Relaxed structures from a DFT study of a Si dangling bond (backed by two Si and one O) near the interface of HfSiO4 on Si(001)

They can include metastable forms and reference structures, such as a clean host or a free molecule. Learned potentials proposed many of the starting structures, and made any amorphous part.

A reaction's end (H6Hf19O89Si123), relaxed in r2SCAN:
237
Lattice="10.8885 0 0 0 10.8885 0 -1.2979 0.0441 32.6726" pbc="T T T"
O 9.227 1.406 0.129
O 1.111 3.937 0.092
O 3.576 6.778 0.081
Si 4.809 5.731 0.419
Si 0.186 5.244 0.45
Si 5.662 10.166 0.468
Si 8.081 2.47 0.618
Si 7.442 8.569 0.632
Si 10.33 0.324 0.69
Si 2.176 2.853 0.721
Si 2.531 7.888 0.719
Si 9.282 4.168 1.725
Si 6.476 1.19 1.77
Si 3.811 4.083 1.847
Si 6.422 6.822 1.804
Si 3.827 9.496 1.836
Si 9.178 9.538 1.881
Si 0.995 1.388 2.067
Si 1.078 6.708 2.061
Si 5.164 2.647 3.13
Si 7.856 5.455 3.102
Si 10.544 8.152 3.229
Si 2.45 10.861 3.218
Si 10.538 2.832 3.292
Si 5.105 8.124 3.276
Si 7.852 10.883 3.285
Si 2.489 5.382 3.352
Si 6.529 4.05 4.495
Si 3.786 1.357 4.57
Si 9.204 1.402 4.609
Si 9.171 6.793 4.564
Si 1.068 9.503 4.569
Si 6.482 9.506 4.618
Si 1.059 4.08 4.675
Si 3.797 6.789 4.677
Si 10.602 0.013 5.918
Si 5.194 5.403 5.936
Si 2.424 2.688 5.973
Si 7.85 2.743 5.955
Si 10.561 5.469 5.957
Si 7.846 8.146 5.964
Si 2.408 8.166 5.977
Si 5.128 10.889 5.956
Si 1.06 1.337 7.337
Si 6.496 1.369 7.304
Si 3.8 4.072 7.296
Si 9.22 4.093 7.328
Si 1.035 6.817 7.32
Si 6.511 6.776 7.342
Si 3.772 9.534 7.335
Si 9.235 9.533 7.278
Si 2.426 5.447 8.638
Si 7.868 10.886 8.639
Si -0.301 2.722 8.681
Si 5.152 2.73 8.667
Si 7.877 5.439 8.716
Si -0.308 8.187 8.666
Si 5.138 8.158 8.687
Si 2.419 10.884 8.713
Si 3.808 1.381 10.032
Si 9.2 1.354 10.023
Si 1.089 4.096 10.02
Si 3.756 6.799 10.04
Si 9.238 6.834 10.044
Si 6.527 9.53 10.03
Si 6.494 4.076 10.063
Si 1.048 9.511 10.057
Si 5.173 0.021 11.382
Si 7.836 2.687 11.416
Si 2.48 2.766 11.383
Si -0.266 5.474 11.369
Si 5.129 5.458 11.405
Si 2.408 8.152 11.428
Si 7.875 8.176 11.421
Si -0.33 10.882 11.376
Si 1.089 1.369 12.631
Si 9.233 4.104 12.661
Si 3.818 9.544 12.717
Si 6.476 1.343 12.844
Si 3.818 4.111 12.826
Si 1.057 6.793 12.823
Si 6.482 6.819 12.765
Si 9.22 9.547 12.8
Si -0.242 2.749 13.93
Si 2.431 0.033 14.003
Si 7.845 5.393 14.044
Si 5.158 8.237 14.141
Si 5.145 2.739 14.239
Si 2.46 5.468 14.204
Si -0.331 8.165 14.164
Si 7.839 10.856 14.21
Si 9.305 1.443 15.296
Si 1.044 4.034 15.418
Si 9.078 6.818 15.435
Si 1.141 9.558 15.402
Si 3.658 1.376 15.503
Si 6.594 4.07 15.578
Si 3.848 6.867 15.554
Si 6.511 9.49 15.684
Si -0.138 0.19 16.607
Si -0.503 5.304 16.59
Si 5.617 5.873 16.719
Si 8.352 2.967 16.798
Si 2.729 8.528 16.825
Si 4.891 10.791 16.824
Si 2.004 2.443 16.883
Si 7.314 7.544 16.893
O 9.356 4.203 17.251
O 0.894 1.27 17.364
O 3.841 9.644 17.525
H 9.977 10.334 17.631
O 0.317 6.185 17.68
O 5.355 0.821 18.107
O 8.2 2.047 18.106
H 5.244 5.515 18.109
O 2.062 8.219 18.288
O 2.365 2.988 18.363
O 7.625 7.551 18.505
Hf 0.574 7.179 19.318
O 3.15 0.66 19.619
Si 4.784 1.015 19.605
O -0.312 0.472 19.844
O 9.91 8.585 19.778
Hf 3.189 9.434 19.894
Hf 8.839 1.743 19.963
Hf 1.516 2.118 19.987
O 9.804 5.907 20.014
O 4.151 7.752 20.087
O 5.091 2.468 20.216
O -0.115 3.286 20.154
O 4.331 5.067 20.243
O 7.51 0.411 20.31
O 1.941 6.272 20.333
O 1.268 9.234 20.349
Hf 8.235 7.316 20.374
O 8.32 3.657 20.453
Si -0.231 9.864 20.516
O 5.203 10.56 20.479
Si 9.709 4.41 20.729
Si 3.515 6.389 20.736
Si 4.248 3.639 21.001
O 2.707 3.19 21.09
O 7.601 9.015 21.283
Si 6.622 10.389 21.453
O 7.042 6.252 21.657
O 1.395 0.972 21.89
O 9.342 1.687 22.112
O 3.171 9.779 22.052
O -0.621 9.931 22.08
O 9.953 4.756 22.303
O 3.632 6.589 22.316
O 9.293 7.388 22.35
O 4.916 3.901 22.488
O 5.742 9.277 22.619
Si 2.678 0.318 22.715
O 6.928 0.596 22.664
O 3.856 1.367 22.908
Si 8.031 1.698 23.133
Si 9.659 6.064 23.227
Hf 7.357 8.042 23.216
Hf -0.171 0.426 23.319
Hf 6.553 5.072 23.325
Hf 4.135 8.215 23.324
O 7.34 3.137 23.373
O 5.744 6.998 23.909
O 2.09 8.017 24.024
O 1.866 0.041 24.105
O 8.248 5.933 24.06
Hf 4.609 2.692 24.186
O 0.04 6.222 24.188
O 8.926 1.036 24.365
O 7.869 9.19 24.667
Si 1.347 6.844 24.884
O 5.708 1.319 25.016
O -0.213 10.057 24.966
O 5.636 4.407 25.158
O 2.427 5.673 25.203
O 3.986 9.242 25.157
O 3.044 3.129 25.303
Hf 1.743 9.469 25.728
Hf 8.891 10.367 25.821
Si 2.538 4.391 26.188
O 0.976 7.708 26.205
Si 5.936 1.122 26.582
Si 4.563 9.282 26.671
O 7.486 0.752 26.92
O 1.088 4.224 26.915
O -0.985 1.183 27.004
O 5.665 8.163 27.056
O 5.127 10.724 27.073
Hf 5.716 4.439 27.198
O 5.599 2.512 27.299
O 1.226 10.618 27.267
O 3.604 4.657 27.413
O 8.963 9.196 27.412
O 3.191 9.103 27.508
O 7.633 4.703 27.743
Si 0.274 0.793 27.909
O 1.166 1.998 28.558
O 5.219 6.145 28.625
Si 5.795 7.663 28.62
Hf 8.445 1.123 28.689
Hf 0.631 4.053 28.768
O 9.57 3.197 28.909
Si 8.458 8.919 28.914
O 3.512 0.783 28.974
Si 8.657 4.594 28.99
O 7.369 7.708 29.017
O -0.921 5.605 29.052
O -0.588 0.287 29.23
O 7.832 10.297 29.473
O 5.228 3.825 29.561
O 1.614 5.748 29.606
O 4.856 8.545 29.581
Hf 3.279 9.756 29.568
Hf 3.661 5.115 29.66
Si 2.496 1.725 29.794
O 7.165 2.097 29.758
O 2.428 3.413 29.803
O -1.109 8.506 29.824
O 1.586 8.713 29.905
O 7.726 4.565 30.339
Si 6.551 3.423 30.403
Hf 0.145 6.995 30.368
O 1.643 0.525 30.597
Hf 0.191 10.066 30.755
O 3.559 1.875 31.308
H 4.337 2.456 31.325
H 3.845 0.888 31.466
O 3.977 5.381 31.573
O 3.966 10.34 31.55
O -0.994 6.102 31.717
O 6.073 3.141 31.931
H 6.564 8.22 31.932
O 0.395 8.39 32.058
O -1.037 10.775 32.067
H 1.423 2.171 32.242

A reaction's end (H6Hf19O89Si123), relaxed in r2SCAN:
237
Lattice="10.8885 0 0 0 10.8885 0 -1.2979 0.0441 32.6726" pbc="T T T"
O 9.269 1.443 0.15
O 3.632 6.873 0.056
O 1.072 3.771 0.278
Si 4.85 5.807 0.416
Si 0.248 5.176 0.496
Si 5.608 10.27 0.455
Si 8.112 2.507 0.629
Si 7.421 8.675 0.635
Si 10.375 0.365 0.706
Si 2.546 7.937 0.716
Si 2.283 2.862 0.941
Si 6.47 1.263 1.76
Si 9.295 4.194 1.761
Si 6.451 6.893 1.806
Si 3.821 9.547 1.86
Si 9.192 9.589 1.881
Si 3.849 4.227 1.957
Si 1.104 6.733 2.057
Si 1.013 1.381 2.151
Si 7.867 5.501 3.114
Si 5.185 2.714 3.159
Si 10.555 8.181 3.222
Si 7.851 0.05 3.276
Si 10.549 2.862 3.328
Si 5.109 8.167 3.285
Si 2.461 10.865 3.287
Si 2.501 5.477 3.427
Si 6.551 4.095 4.525
Si 3.807 1.401 4.589
Si 9.203 1.437 4.63
Si 9.187 6.83 4.574
Si 1.069 9.512 4.606
Si 6.495 9.55 4.618
Si 1.072 4.12 4.7
Si 3.818 6.863 4.734
Si 10.602 0.04 5.933
Si 5.144 0.038 5.97
Si 2.437 2.723 5.992
Si 7.864 2.782 5.982
Si 5.207 5.443 5.962
Si 10.568 5.503 5.976
Si 2.414 8.208 6.03
Si 7.855 8.183 5.968
Si 1.067 1.367 7.347
Si 6.507 1.402 7.323
Si 3.811 4.105 7.315
Si 1.043 6.84 7.348
Si 9.239 9.562 7.294
Si 9.233 4.127 7.351
Si 6.526 6.814 7.358
Si 3.786 9.581 7.362
Si 2.425 0.033 8.733
Si 7.874 0.024 8.655
Si -0.292 2.749 8.697
Si 5.16 2.758 8.684
Si 2.433 5.47 8.66
Si 7.884 5.471 8.733
Si -0.304 8.214 8.683
Si 5.147 8.189 8.702
Si 3.816 1.412 10.05
Si 9.208 1.378 10.036
Si 1.097 4.117 10.038
Si 6.535 9.556 10.047
Si 6.502 4.102 10.076
Si 3.764 6.824 10.053
Si 9.245 6.86 10.061
Si 1.056 9.537 10.069
Si 5.177 0.044 11.395
Si 7.841 2.708 11.427
Si 2.485 2.788 11.401
Si -0.261 5.495 11.382
Si 5.132 5.478 11.416
Si 2.412 8.173 11.439
Si 7.879 8.198 11.435
Si -0.326 10.902 11.387
Si 1.095 1.384 12.64
Si 9.239 4.121 12.67
Si 3.822 9.563 12.726
Si 3.822 4.129 12.838
Si 1.062 6.812 12.834
Si 6.486 6.836 12.774
Si 9.225 9.565 12.811
Si 6.481 1.362 12.855
Si -0.238 2.761 13.935
Si 2.432 0.045 14.012
Si 7.845 5.405 14.05
Si 5.16 8.25 14.147
Si 5.145 2.751 14.249
Si 2.46 5.481 14.213
Si -0.329 8.181 14.174
Si 7.843 10.872 14.219
Si 9.312 1.456 15.303
Si 1.047 4.04 15.425
Si 9.081 6.826 15.437
Si 1.143 9.571 15.412
Si 3.659 1.383 15.511
Si 6.595 4.079 15.585
Si 3.849 6.875 15.555
Si 6.515 9.499 15.688
Si -0.135 0.203 16.619
Si -0.507 5.305 16.588
Si 5.617 5.881 16.72
Si 8.351 2.973 16.801
Si 2.73 8.529 16.825
Si 4.89 10.79 16.824
Si 2.008 2.45 16.893
Si 7.314 7.549 16.887
O 9.353 4.209 17.26
O 0.893 1.281 17.39
O 3.843 9.641 17.53
H 9.971 10.343 17.632
O 0.32 6.186 17.672
O 5.353 0.818 18.108
O 8.195 2.044 18.104
H 5.246 5.531 18.113
O 2.067 8.209 18.289
O 2.377 2.989 18.374
O 7.62 7.542 18.501
Hf 0.573 7.167 19.313
O 3.141 0.64 19.616
Si 4.773 0.996 19.603
O -0.323 0.451 19.84
O 9.903 8.563 19.77
Hf 3.185 9.412 19.887
Hf 8.827 1.721 19.957
Hf 1.506 2.092 19.972
O 9.802 5.882 20.001
O -0.128 3.256 20.139
O 4.146 7.729 20.087
O 5.081 2.444 20.222
O 4.318 5.042 20.235
O 7.5 0.382 20.297
O 1.933 6.249 20.326
O 1.26 9.215 20.344
O 8.31 3.636 20.449
Hf 8.235 7.288 20.358
Si -0.24 9.842 20.508
O 5.191 10.531 20.467
Si 9.703 4.385 20.714
Si 3.506 6.365 20.728
Si 4.229 3.616 20.994
O 2.691 3.162 21.089
O 7.591 8.983 21.268
Si 6.611 10.355 21.433
O 7.037 6.224 21.648
O 1.379 0.943 21.887
O 3.161 9.752 22.049
O 9.324 1.657 22.109
O -0.638 9.901 22.07
O 9.951 4.724 22.288
O 3.618 6.559 22.309
O 9.289 7.355 22.345
O 4.901 3.881 22.48
O 6.905 0.557 22.648
O 5.726 9.235 22.601
Si 2.66 0.287 22.711
O 3.84 1.335 22.907
Si 8.009 1.655 23.122
Si 9.656 6.027 23.215
Hf 7.337 7.996 23.188
Hf -0.189 0.39 23.313
Hf 6.547 5.038 23.313
Hf 4.121 8.182 23.316
O 7.313 3.092 23.365
O 5.731 6.955 23.894
O 8.245 5.888 24.048
O 2.063 7.993 23.995
O 1.849 10.896 24.103
Hf 4.609 2.662 24.165
O 0.042 6.168 24.175
O 8.893 0.977 24.351
O 7.829 9.121 24.664
Si 1.35 6.804 24.856
O -0.238 10.003 24.946
O 5.712 1.294 24.999
O 5.636 4.378 25.152
O 2.468 5.66 25.16
O 3.96 9.184 25.165
O 3.046 3.102 25.288
Hf 1.739 9.413 25.715
Hf 8.859 10.297 25.791
Si 2.563 4.384 26.156
O 0.982 7.65 26.189
Si 5.917 1.087 26.564
Si 4.524 9.265 26.687
O 7.439 0.637 26.922
O -1.065 1.157 26.933
O 1.091 4.261 26.858
O 5.673 8.188 27.066
O 5.032 10.741 27.051
Hf 5.732 4.416 27.187
O 1.181 10.58 27.225
O 5.654 2.486 27.292
O 3.615 4.612 27.399
O 8.996 9.151 27.404
O 3.165 9.085 27.532
O 7.648 4.722 27.713
Si 0.197 0.752 27.801
O 1.137 1.998 28.332
O 5.199 6.148 28.615
Si 5.811 7.655 28.616
Hf 8.404 1.087 28.667
Hf 0.63 4.104 28.703
O 9.597 3.213 28.846
Si 8.482 8.875 28.901
O 3.556 0.817 29.031
Si 8.673 4.601 28.96
O -0.899 5.618 29.028
O 7.392 7.666 28.999
O -0.597 0.298 29.176
Si 2.327 1.689 29.496
O 5.279 3.819 29.53
O 1.66 5.748 29.512
O 7.855 10.253 29.468
O 4.917 8.56 29.595
Hf 3.71 5.063 29.669
Hf 3.353 9.761 29.67
O 7.195 2.078 29.782
O 2.443 3.306 29.773
O -1.082 8.484 29.828
O 1.618 8.758 29.932
O 7.756 4.556 30.308
Si 6.575 3.412 30.42
Hf 0.214 6.983 30.375
O 1.569 0.659 30.534
Hf 0.169 10.065 30.721
H 1.84 4.276 31.64
O 4.015 5.442 31.56
O 3.822 10.27 31.572
O -0.803 5.963 31.72
H 1.437 4.868 31.81
H 6.543 8.305 31.94
H 1.719 1.44 31.988
O 6.144 3.207 31.954
O 0.378 8.404 32.048
O -0.969 10.834 32.075
O 1.996 2.182 32.552

A reaction's end (H6Hf19O89Si123), relaxed in HSE06:
237
Lattice="10.8885 0 0 0 10.8885 0 -1.2979 0.0441 32.6726" pbc="T T T"
O 3.605 6.834 0.124
O 9.3 1.466 0.184
O 1.24 3.989 0.326
Si 4.842 5.791 0.437
Si 5.626 10.272 0.469
Si 8.142 2.534 0.63
Si 0.245 5.292 0.589
Si 10.388 0.371 0.727
Si 2.557 7.95 0.735
Si 7.443 8.69 0.664
Si 2.346 2.917 0.969
Si 6.506 1.275 1.768
Si 9.326 4.204 1.792
Si 6.462 6.896 1.809
Si 3.848 9.551 1.877
Si 9.204 9.609 1.92
Si 3.918 4.223 2.004
Si 1.047 1.413 2.139
Si 1.129 6.801 2.132
Si 7.889 5.519 3.126
Si 5.239 2.707 3.199
Si 7.863 0.064 3.3
Si 10.579 2.869 3.346
Si 5.132 8.169 3.296
Si 10.563 8.223 3.276
Si 2.49 10.889 3.287
Si 2.522 5.476 3.444
Si 6.589 4.112 4.546
Si 3.832 1.407 4.607
Si 9.226 1.447 4.644
Si 9.201 6.843 4.597
Si 1.095 9.549 4.626
Si 6.51 9.556 4.632
Si 1.094 4.128 4.72
Si 3.842 6.867 4.744
Si 5.162 0.041 5.984
Si 10.622 0.059 5.953
Si 2.46 2.73 6.005
Si 7.893 2.793 5.999
Si 5.23 5.45 5.974
Si 10.586 5.513 5.988
Si 2.436 8.221 6.032
Si 7.87 8.194 5.985
Si 6.529 1.409 7.327
Si 3.834 4.113 7.322
Si 1.064 6.853 7.349
Si 9.26 9.57 7.302
Si 1.089 1.38 7.361
Si 9.257 4.137 7.365
Si 6.544 6.822 7.37
Si 3.804 9.585 7.372
Si 2.442 0.036 8.738
Si 7.893 0.031 8.658
Si -0.271 2.758 8.706
Si 5.18 2.763 8.686
Si 2.452 5.479 8.658
Si 7.902 5.477 8.739
Si -0.285 8.22 8.685
Si 5.163 8.194 8.709
Si 3.834 1.416 10.048
Si 9.226 1.384 10.037
Si 1.119 4.125 10.037
Si 6.554 9.561 10.045
Si 6.52 4.105 10.078
Si 3.781 6.829 10.053
Si 9.264 6.866 10.06
Si 1.073 9.54 10.071
Si -0.311 0.016 11.384
Si 5.193 0.047 11.387
Si 7.857 2.709 11.424
Si 2.503 2.792 11.396
Si -0.243 5.498 11.375
Si 5.147 5.48 11.412
Si 2.428 8.175 11.436
Si 7.895 8.2 11.429
Si 1.112 1.386 12.631
Si 9.256 4.124 12.659
Si 3.841 9.565 12.716
Si 6.495 1.362 12.847
Si 3.84 4.13 12.832
Si 1.078 6.81 12.824
Si 6.502 6.837 12.764
Si 9.238 9.566 12.803
Si -0.225 2.762 13.922
Si 2.451 0.046 13.997
Si 7.859 5.404 14.034
Si 5.176 8.25 14.133
Si 5.161 2.751 14.238
Si 2.475 5.479 14.2
Si -0.315 8.176 14.156
Si 7.85 10.866 14.206
Si 9.318 1.453 15.279
Si 1.062 4.037 15.409
Si 9.093 6.824 15.418
Si 1.16 9.563 15.382
Si 3.676 1.382 15.498
Si 3.865 6.877 15.534
Si 6.615 4.077 15.566
Si 6.526 9.492 15.676
Si -0.126 0.191 16.575
Si -0.495 5.302 16.565
Si 5.633 5.88 16.693
Si 8.365 2.966 16.786
Si 2.741 8.527 16.808
Si 4.899 10.783 16.814
Si 2.014 2.437 16.872
Si 7.331 7.543 16.872
O 9.366 4.203 17.222
O 0.905 1.263 17.33
O 3.849 9.637 17.503
H 9.989 10.333 17.594
O 0.317 6.182 17.654
O 5.357 0.799 18.105
O 8.214 2.048 18.093
H 5.252 5.522 18.08
O 2.075 8.204 18.263
O 2.363 2.96 18.359
O 7.64 7.529 18.48
Hf 0.587 7.158 19.294
O 3.153 0.629 19.611
Si 4.783 0.984 19.599
O -0.323 0.434 19.82
O 9.915 8.548 19.755
Hf 3.197 9.403 19.89
Hf 8.832 1.71 19.953
Hf 1.52 2.086 19.98
O 9.817 5.871 19.995
O 4.155 7.718 20.05
O -0.114 3.244 20.143
O 5.084 2.436 20.208
O 4.335 5.035 20.235
O 7.497 0.381 20.299
O 1.953 6.245 20.299
Hf 8.243 7.275 20.349
O 1.268 9.202 20.318
O 8.333 3.628 20.444
Si -0.231 9.828 20.49
O 5.196 10.525 20.469
Si 9.721 4.377 20.712
Si 3.521 6.364 20.709
Si 4.243 3.608 20.989
O 2.704 3.161 21.082
O 7.585 8.969 21.256
Si 6.618 10.347 21.437
O 7.05 6.21 21.64
O 1.383 0.926 21.875
O 3.164 9.738 22.044
O -0.622 9.883 22.048
O 9.335 1.632 22.096
O 9.97 4.724 22.283
O 3.626 6.583 22.284
O 9.288 7.343 22.325
O 4.904 3.858 22.479
O 5.733 9.228 22.603
Si 2.658 0.271 22.703
O 6.919 0.547 22.651
O 3.814 1.334 22.909
Si 8.028 1.643 23.117
Si 9.657 6.024 23.205
Hf 7.342 7.976 23.177
Hf -0.186 0.363 23.304
Hf 6.562 5.004 23.304
Hf 4.138 8.171 23.336
O 7.37 3.095 23.35
O 5.735 6.94 23.881
O 8.246 5.886 24.031
O 2.097 7.952 24.036
O 1.845 10.871 24.088
Hf 4.516 2.684 24.185
O 0.029 6.188 24.172
O 8.913 0.954 24.337
O 7.854 9.094 24.646
Si 1.335 6.784 24.886
O -0.227 9.982 24.936
O 5.657 1.345 24.997
O 5.587 4.369 25.117
O 2.397 5.605 25.212
O 3.964 9.184 25.19
O 2.982 3.079 25.353
Hf 1.738 9.401 25.717
Hf 8.87 10.265 25.791
Si 2.481 4.349 26.234
O 0.969 7.65 26.201
Si 5.92 1.112 26.548
Si 4.532 9.285 26.71
O 7.44 0.632 26.871
O -1.048 1.091 26.92
O 1.066 4.229 26.993
O 5.026 10.774 27.046
O 5.676 8.209 27.101
Hf 5.671 4.452 27.16
O 1.186 10.551 27.238
O 5.727 2.516 27.294
O 3.583 4.609 27.43
O 8.99 9.117 27.4
O 7.54 4.947 27.63
O 3.188 9.085 27.566
Si 0.206 0.724 27.813
O 1.127 1.966 28.369
O 9.396 3.266 28.505
Hf 8.394 1.12 28.621
O 5.141 6.151 28.625
Si 5.802 7.635 28.637
Hf 0.487 4.035 28.839
Si 8.574 4.66 28.828
Si 8.466 8.885 28.899
O 7.382 7.672 29.025
O 3.501 0.758 29.087
O -0.966 5.607 29.073
O -0.613 0.308 29.188
O 7.841 10.274 29.419
O 5.258 3.811 29.547
Si 2.306 1.67 29.55
O 4.93 8.531 29.641
Hf 3.654 5.002 29.689
O 1.555 5.665 29.694
Hf 3.368 9.714 29.692
O 7.182 2.047 29.798
O 2.491 3.266 29.814
O -1.102 8.507 29.844
O 1.605 8.789 29.956
O 7.725 4.544 30.213
Si 6.571 3.396 30.398
Hf 0.131 6.971 30.421
O 1.496 0.763 30.649
O -0.142 2.988 30.708
Hf 0.175 10.086 30.739
H 0.294 2.145 30.925
H -0.207 3.488 31.564
O 3.939 5.372 31.596
O 3.824 10.26 31.601
O -0.929 6.033 31.79
O 6.193 3.234 31.957
H 6.58 8.333 31.972
O 0.39 8.403 32.07
O -0.988 10.807 32.103
H 1.705 2.302 32.487

A reaction's end (H6Hf19O89Si123), relaxed in HSE06:
237
Lattice="10.8885 0 0 0 10.8885 0 -1.2979 0.0441 32.6726" pbc="T T T"
O 3.608 6.836 0.095
O 9.277 1.441 0.174
O 1.246 3.907 0.162
Si 0.289 5.203 0.495
Si 4.825 5.779 0.454
Si 5.612 10.243 0.459
Si 10.375 0.363 0.73
Si 8.151 2.527 0.663
Si 2.552 7.933 0.734
Si 7.433 8.672 0.656
Si 2.322 2.916 0.915
Si 6.484 1.26 1.752
Si 9.36 4.191 1.785
Si 6.459 6.881 1.808
Si 3.838 9.537 1.876
Si 9.195 9.592 1.909
Si 3.863 4.226 2.007
Si 1.036 1.423 2.119
Si 1.113 6.742 2.083
Si 7.9 5.504 3.111
Si 5.213 2.706 3.173
Si 10.564 8.188 3.242
Si 7.855 0.058 3.286
Si 5.13 8.161 3.294
Si 2.476 10.891 3.268
Si 10.584 2.864 3.351
Si 2.508 5.485 3.452
Si 6.58 4.098 4.523
Si 3.823 1.402 4.594
Si 9.22 1.439 4.634
Si 9.199 6.833 4.585
Si 1.089 9.532 4.597
Si 6.507 9.552 4.625
Si 1.093 4.125 4.725
Si 3.836 6.868 4.745
Si 10.618 0.044 5.934
Si 5.155 0.038 5.974
Si 2.459 2.723 6.002
Si 7.884 2.786 5.985
Si 5.229 5.442 5.959
Si 10.579 5.508 5.986
Si 2.429 8.223 6.026
Si 7.868 8.187 5.974
Si 1.082 1.369 7.348
Si 6.522 1.405 7.319
Si 3.834 4.108 7.315
Si 1.059 6.851 7.343
Si 9.257 9.565 7.293
Si 9.247 4.13 7.357
Si 6.539 6.815 7.358
Si 3.798 9.585 7.366
Si 7.889 0.027 8.649
Si 2.45 5.476 8.649
Si 2.436 0.035 8.733
Si -0.277 2.75 8.695
Si 5.177 2.759 8.681
Si 7.896 5.472 8.733
Si -0.289 8.217 8.68
Si 5.159 8.19 8.699
Si 3.829 1.415 10.043
Si 9.221 1.38 10.03
Si 1.114 4.121 10.027
Si 3.777 6.826 10.047
Si 6.549 9.558 10.037
Si 6.516 4.103 10.074
Si 9.259 6.863 10.054
Si 1.068 9.539 10.066
Si -0.315 0.015 11.38
Si 5.19 0.045 11.381
Si 7.854 2.707 11.42
Si 2.498 2.792 11.391
Si -0.246 5.495 11.368
Si 5.143 5.479 11.408
Si 2.425 8.174 11.431
Si 7.891 8.199 11.424
Si 1.107 1.387 12.628
Si 9.253 4.123 12.655
Si 3.837 9.565 12.712
Si 6.491 1.36 12.843
Si 3.835 4.13 12.828
Si 1.074 6.809 12.819
Si 6.498 6.838 12.761
Si 9.234 9.566 12.799
Si -0.228 2.763 13.92
Si 2.448 0.048 13.994
Si 7.856 5.405 14.031
Si 5.173 8.252 14.131
Si 5.157 2.751 14.234
Si 2.472 5.481 14.198
Si -0.319 8.176 14.153
Si 7.846 10.867 14.204
Si 9.315 1.454 15.279
Si 1.058 4.04 15.408
Si 9.089 6.826 15.417
Si 1.157 9.565 15.38
Si 3.672 1.385 15.496
Si 3.863 6.879 15.534
Si 6.611 4.078 15.563
Si 6.521 9.495 15.677
Si -0.127 0.194 16.575
Si -0.5 5.304 16.564
Si 5.631 5.881 16.692
Si 8.361 2.969 16.783
Si 2.739 8.53 16.807
Si 4.895 10.789 16.815
Si 2.009 2.441 16.871
Si 7.327 7.546 16.874
O 9.363 4.204 17.224
O 0.903 1.266 17.333
O 3.844 9.644 17.512
H 9.99 10.336 17.598
O 0.31 6.184 17.658
O 5.35 0.81 18.106
O 8.209 2.053 18.093
H 5.249 5.523 18.08
O 2.076 8.206 18.266
O 2.358 2.969 18.358
O 7.637 7.534 18.485
Hf 0.584 7.165 19.293
O 3.149 0.642 19.618
Si 4.78 0.995 19.601
O -0.328 0.446 19.826
O 9.913 8.556 19.763
Hf 3.193 9.414 19.878
Hf 8.827 1.721 19.95
Hf 1.519 2.1 19.98
O 9.812 5.881 20.002
O -0.122 3.252 20.146
O 4.147 7.73 20.072
O 5.083 2.445 20.217
O 4.333 5.047 20.241
O 7.494 0.39 20.3
O 1.946 6.25 20.302
O 1.266 9.217 20.317
O 8.324 3.637 20.443
Hf 8.243 7.287 20.351
Si -0.232 9.839 20.493
O 5.193 10.534 20.467
Si 9.713 4.385 20.713
Si 3.511 6.37 20.718
Si 4.242 3.62 20.994
O 2.704 3.171 21.084
O 7.589 8.981 21.261
Si 6.614 10.355 21.433
O 7.053 6.224 21.653
O 1.379 0.945 21.883
O 3.159 9.755 22.046
O 9.32 1.647 22.104
O -0.623 9.897 22.053
O 9.954 4.727 22.285
O 3.612 6.58 22.295
O 9.289 7.355 22.341
O 4.905 3.875 22.484
O 5.731 9.234 22.598
Si 2.652 0.285 22.709
O 6.909 0.552 22.652
O 3.818 1.34 22.923
Si 8.01 1.653 23.12
Si 9.656 6.029 23.21
Hf 7.34 7.994 23.182
Hf -0.195 0.383 23.305
Hf 6.557 5.031 23.315
Hf 4.125 8.185 23.32
O 7.327 3.092 23.361
O 5.733 6.951 23.88
O 8.249 5.89 24.044
O 2.075 7.978 24.019
O 1.832 10.886 24.091
Hf 4.573 2.675 24.179
O 0.043 6.168 24.165
O 8.896 0.977 24.346
O 7.84 9.111 24.662
Si 1.338 6.8 24.87
O -0.25 10.012 24.944
O 5.675 1.314 25.017
O 5.626 4.371 25.156
O 2.442 5.655 25.203
O 3.951 9.192 25.167
O 3.018 3.109 25.31
Hf 1.72 9.414 25.714
Hf 8.847 10.298 25.795
Si 2.54 4.378 26.192
O 0.949 7.657 26.184
Si 5.899 1.089 26.574
Si 4.505 9.262 26.69
O 7.424 0.644 26.921
O 1.083 4.254 26.91
O 9.799 1.15 26.955
O 5.631 8.165 27.069
O 5.032 10.729 27.057
Hf 5.718 4.413 27.197
O 1.147 10.576 27.223
O 5.647 2.482 27.318
O 3.601 4.591 27.429
O 8.971 9.161 27.416
O 3.141 9.087 27.523
O 7.639 4.726 27.696
Si 0.172 0.74 27.819
O 1.106 1.978 28.367
O 5.178 6.122 28.626
Si 5.779 7.631 28.615
Hf 8.38 1.088 28.678
Hf 0.606 4.078 28.749
O 9.573 3.216 28.842
Si 8.663 4.61 28.938
Si 8.451 8.88 28.908
O 3.49 0.763 29.02
O -0.904 5.613 29.027
O 7.359 7.674 28.994
O -0.624 0.295 29.193
Si 2.298 1.661 29.526
O 7.823 10.257 29.47
O 5.29 3.818 29.576
O 1.62 5.686 29.643
O 4.877 8.523 29.591
Hf 3.687 5.006 29.714
Hf 3.317 9.721 29.677
O 7.208 2.092 29.828
O 2.413 3.278 29.801
O -1.12 8.487 29.844
O 1.571 8.744 29.921
O 7.761 4.59 30.286
Si 6.604 3.438 30.45
Hf 0.174 6.979 30.396
O 1.543 0.648 30.577
Hf 0.138 10.055 30.738
H 4.407 1.632 31.07
H 4.087 2.082 31.567
O 3.941 5.358 31.608
O 3.804 10.192 31.585
O -0.896 6.036 31.739
H 1.745 1.466 32.003
O 6.244 3.302 32.005
H 6.568 8.311 31.963
O 0.396 8.405 32.063
O -0.991 10.806 32.101
O 2.033 2.204 32.562
